First-principles data

HSE06 hybrid DFT gives a substitutional O dopant complexed with a substitutional O dopant in diamond (C) (charge +1, spin 1/2, about Cs symmetry, nucleus: C with 4 C at 1.54 to 1.55 Å, 2.51 Å from the atom with the most spin, mean of 2 alike) a ¹³C hyperfine tensor eigenvalue with the smallest absolute value of 12.0 MHz, a ¹³C hyperfine tensor eigenvalue with the second-largest absolute value of 12.6 MHz, a ¹³C hyperfine tensor eigenvalue with the largest absolute value of 16.5 MHz and a core polarisation term of the ¹³C isotropic HFCC of -0.90 MHz.